Computed values

Y6Ru2In [Immm, orthorhombic] | r2SCAN | electron occupation of the 5p subshell per indium atom: 2.6 | occupied In 5p band center relative to the Fermi level: -1.70 eV